Computed values

According to r²SCAN-D4//ωB97X-D3(BJ), Br⁺ fragment ion production via e⁻ + GeHBr$_3$ → GeHBr$_2$ + Br⁺ + 2e⁻ in the gas phase (remark: not checked against measurements) has a 0 K thermochemical limit for the reaction of 15.04 eV.